Computed values

GaN, W at an interstitial site (W_i), charge +3, spin 1/2, about Cs symmetry, nucleus: N with 4 Ga at 1.94 to 2.08 Å and 1 W at 2.48 Å, 2.48 Å from the atom with the most spin by PBEsol on HSE06 geometries -> isotropic hyperfine parameter A_iso of ¹⁴N -4.47 MHz, nitrogen-14 anisotropic hyperfine parameter (A∥ − a)/2 -0.96 MHz, ¹⁴N quadrupole coupling constant e²qQ/h 0.19 MHz, net unpaired spin inside the atomic Voronoi polyhedron 0.015 electrons
a single Cu adatom on Cu(100) with a quarter monolayer of Cl by PBEsol (remark: not checked against measurements; the added element's arrangement is assumed) -> hopping barrier along the easiest diffusion direction 0.286 eV